First-principles data

When the gas-phase ligand exchange WH2Cp2 + Al(CH3)2Cl → WHCp2Cl + AlH(CH3)2 is calculated with ωB97X-D3(BJ), the reaction entropy at 298 K and 1 bar is 1.5 J/(mol K) and the zero-point contribution to the reaction enthalpy is -3.3 kJ/mol.
We ran ωB97X-D3(BJ) on the gas-phase reaction SiCl3(CH2CH2CH3) + SiH(OSiH3)3 → SiHCl2(CH2CH2CH3) + SiCl(OSiH3)3 (second reactant: a molecular model of a hydride; surface modeled: silica) and found that its reaction entropy at 298 K and 1 bar is 22.8 J/(mol K) and its zero-point contribution to the reaction enthalpy is -1.5 kJ/mol.
When the gas-phase reaction Mo(CO)5 + HOSiH2OSiH2OH → MoH(OSiH2OSiH2OH)(CO)5 (second reactant: a molecular model of a pair of neighbouring silanols; surface modeled: silica) is calculated with ωB97X-D3(BJ) (remark: the product's new H bridges the metal and a ligand's carbon), the reaction entropy at 298 K and 1 bar is -182.1 J/(mol K) and the zero-point contribution to the reaction enthalpy is -3.4 kJ/mol.
We ran ωB97X-D3(BJ) on the bimolecular gas-phase exchange TaBr5 + AlCl3 → TaBr4Cl + AlBrCl2 and found that its reaction entropy at 298 K and 1 bar is 16.8 J/(mol K) and its zero-point contribution to the reaction enthalpy is 0.2 kJ/mol.
When the bimolecular gas-phase exchange RuF5 + AlCl3 → RuClF4 + AlCl2F is calculated with ωB97X-D3(BJ), the reaction entropy at 298 K and 1 bar is 6.1 J/(mol K) and the zero-point contribution to the reaction enthalpy is 0.1 kJ/mol.
When the gas-phase reaction MoO2Br2 + B(OH)(OSiH3)2 → MoO(OB(OSiH3)2)(OH)Br2 (second reactant: a molecular model of boron's hydroxyl; surface modeled: silica) is calculated with ωB97X-D3(BJ), the reaction entropy at 298 K and 1 bar is -189.7 J/(mol K) and the zero-point contribution to the reaction enthalpy is 2.1 kJ/mol.
We ran ωB97X-D3(BJ) on the gas-phase protolysis Ti(N(CH3)2)4 + HCOOH → Ti(N(CH3)2)3(HCOO) + HN(CH3)2 and found that its reaction entropy at 298 K and 1 bar is -0.6 J/(mol K) and its zero-point contribution to the reaction enthalpy is 5.3 kJ/mol.
When the gas-phase insertion B(CH3)3 + SiH2 → CH3B(CH3)SiH2CH3 is calculated with ωB97X-D3(BJ), the reaction entropy at 298 K and 1 bar is -140.1 J/(mol K) and the zero-point contribution to the reaction enthalpy is 15.1 kJ/mol.
We ran ωB97X-D3(BJ) on the gas-phase proton-transfer reaction CoCl2 + HI → CoClI + HCl and found that its reaction entropy at 298 K and 1 bar is 3.7 J/(mol K) and its zero-point contribution to the reaction enthalpy is 2.4 kJ/mol.
When the gas-phase ligand exchange MoO2I2 + Zn(C2H5)2 → MoO2(C2H5)I + Zn(C2H5)I is calculated with ωB97X-D3(BJ), the reaction entropy at 298 K and 1 bar is 6.4 J/(mol K) and the zero-point contribution to the reaction enthalpy is 0.6 kJ/mol.
We ran ωB97X-D3(BJ) on H + SiCl(CH3)3 → HCl + Si(CH3)3 (abstraction, gas phase) and found that its reaction entropy at 298 K and 1 bar is 47.1 J/(mol K) and its zero-point contribution to the reaction enthalpy is 10.4 kJ/mol.
When the gas-phase reaction Ru(C2H5)Cp(CO) + SiH3NHSiH3 → RuH(N(SiH3)2)(C2H5)Cp(CO) (second reactant: a molecular model of an imide bridge; surface modeled: silicon nitride) is calculated with ωB97X-D3(BJ) (remark: a species has a lower, rearranged form), the reaction entropy at 298 K and 1 bar is -206.0 J/(mol K) and the zero-point contribution to the reaction enthalpy is 6.7 kJ/mol.
When the gas-phase reaction between ReF6 and SiH3 yielding ReF5 and SiH3F by abstraction is calculated with ωB97X-D3(BJ), the reaction entropy at 298 K and 1 bar is 11.1 J/(mol K) and the zero-point contribution to the reaction enthalpy is 11.0 kJ/mol.
When the addition reaction Nb((CH3)3CN)(N(CH3)2)3(g) + SiH4(g) → Nb((CH3)3CNH)(N(CH3)2)3(SiH3)(g) is calculated with ωB97X-D3(BJ), the reaction entropy at 298 K and 1 bar is -149.7 J/(mol K) and the zero-point contribution to the reaction enthalpy is 17.1 kJ/mol.
We ran ωB97X-D3(BJ) on the gas-phase proton-transfer reaction CuI + HCOOH → Cu(HCOO) + HI and found that its reaction entropy at 298 K and 1 bar is -10.1 J/(mol K) and its zero-point contribution to the reaction enthalpy is -15.7 kJ/mol.
When the gas-phase protolysis NiCl2 + HCOOH → Ni(HCOO)Cl + HCl is calculated with ωB97X-D3(BJ), the reaction entropy at 298 K and 1 bar is 0.8 J/(mol K) and the zero-point contribution to the reaction enthalpy is -12.3 kJ/mol.
When the gas-phase reaction Ni(allyl)Cp + BH3 → NiHCp + BH2CH2CHCH2 is calculated with ωB97X-D3(BJ), the reaction entropy at 298 K and 1 bar is 61.3 J/(mol K) and the zero-point contribution to the reaction enthalpy is -0.3 kJ/mol.
When the gas-phase oxidative addition Rh(acac)(cod) + NH3 → RhH(acac)(NH2)(cod) (acac: acetylacetonate, cod: 1,5-cyclooctadiene) is calculated with ωB97X-D3(BJ) (remark: a species has a lower, rearranged form), the reaction entropy at 298 K and 1 bar is -146.3 J/(mol K) and the zero-point contribution to the reaction enthalpy is 4.6 kJ/mol.
We ran ωB97X-D3(BJ) on the bimolecular gas-phase exchange RhCl(CO)2 + SiH2Cl2 → RhH(CO)2 + SiHCl3 and found that its reaction entropy at 298 K and 1 bar is 3.5 J/(mol K) and its zero-point contribution to the reaction enthalpy is -3.9 kJ/mol.
When the gas-phase ligand exchange AlF3 + Si2H6 → AlHF2 + SiH3SiH2F is calculated with ωB97X-D3(BJ), the reaction entropy at 298 K and 1 bar is 23.7 J/(mol K) and the zero-point contribution to the reaction enthalpy is -1.4 kJ/mol.
We ran ωB97X-D3(BJ) on the gas-phase oxidative addition of SiH2Cl2 to Ru(dmbd)(CO)2 to give Ru(SiH2Cl)(dmbd)Cl(CO)2 (dmbd: 2,3-dimethylbutadiene) and found that its reaction entropy at 298 K and 1 bar is -183.5 J/(mol K) and its zero-point contribution to the reaction enthalpy is 6.1 kJ/mol.
We ran ωB97X-D3(BJ) on the gas-phase protolysis CrO2Cl2 + HCOOH → CrO2(HCOO)Cl + HCl and found that its reaction entropy at 298 K and 1 bar is -10.8 J/(mol K) and its zero-point contribution to the reaction enthalpy is -12.5 kJ/mol.
When the bimolecular gas-phase exchange ZrCl4 + SiH2Cl2 → ZrHCl3 + SiHCl3 is calculated with ωB97X-D3(BJ), the reaction entropy at 298 K and 1 bar is 9.1 J/(mol K) and the zero-point contribution to the reaction enthalpy is -4.2 kJ/mol.
We ran ωB97X-D3(BJ) on the gas-phase oxidative addition Rh(C2H4)Cp + CH4 → RhH(C2H4)(CH3)Cp and found that its reaction entropy at 298 K and 1 bar is -144.8 J/(mol K) and its zero-point contribution to the reaction enthalpy is 7.0 kJ/mol.
When the bimolecular gas-phase exchange NbI5 + AlCl3 → NbClI4 + AlCl2I is calculated with ωB97X-D3(BJ), the reaction entropy at 298 K and 1 bar is 17.3 J/(mol K) and the zero-point contribution to the reaction enthalpy is 0.1 kJ/mol.
When the gas-phase reaction Hf(CH3O)(MeCp)2(CH3) + cyclo[CH2SiH2CH2SiH2] → Hf(CH2SiH2CH2SiH2CH3)(CH3O)(MeCp)2 (second reactant: a molecular model of a carbosilane ring of two Si; surface modeled: a low-k organosilicate) is calculated with ωB97X-D3(BJ), the reaction entropy at 298 K and 1 bar is -186.0 J/(mol K) and the zero-point contribution to the reaction enthalpy is 9.6 kJ/mol.
When the oxidative addition Ru(C6H6)(g) + CH3CH2I(g) → Ru(C2H5)(C6H6)I(g) is calculated with ωB97X-D3(BJ) (ωB97X-V for some structures), the reaction entropy at 298 K and 1 bar is -184.6 J/(mol K) and the zero-point contribution to the reaction enthalpy is 7.5 kJ/mol.
When the gas-phase reaction Al(CH3CH(CH3)O)(CH3)2 + SiCl(OSiH3)3 → Al(CH3)2Cl + Si(OSiH3)3(OCH(CH3)2) (second reactant: a molecular model of a chloride; surface modeled: silica) is calculated with ωB97X-D3(BJ), the reaction entropy at 298 K and 1 bar is -29.7 J/(mol K) and the zero-point contribution to the reaction enthalpy is 2.0 kJ/mol.
We ran ωB97X-D3(BJ) on H + Ga(C2H5)3 → H2 + Ga(CH3CH)(C2H5)2 (abstraction, gas phase) and found that its reaction entropy at 298 K and 1 bar is 26.7 J/(mol K) and its zero-point contribution to the reaction enthalpy is -7.1 kJ/mol.
We ran ωB97X-D3(BJ) on the oxidative addition Mo(CO)5(g) + H2O(g) → MoH(OH)(CO)5(g) and found that its reaction entropy at 298 K and 1 bar is -129.4 J/(mol K) and its zero-point contribution to the reaction enthalpy is -1.8 kJ/mol.
We ran ωB97X-D3(BJ) on the bimolecular gas-phase exchange GaF3 + AlI3 → GaF2I + AlFI2 and found that its reaction entropy at 298 K and 1 bar is 21.8 J/(mol K) and its zero-point contribution to the reaction enthalpy is 0.5 kJ/mol.
When the gas-phase reaction MoH2Cp2 + Si(NH2)3 → MoHCp2 + SiH(NH2)3 (second reactant: a molecular model of a K centre, which is a threefold Si with an unpaired electron; surface modeled: silicon nitride) is calculated with ωB97X-D3(BJ), the reaction entropy at 298 K and 1 bar is 1.2 J/(mol K) and the zero-point contribution to the reaction enthalpy is 0.8 kJ/mol.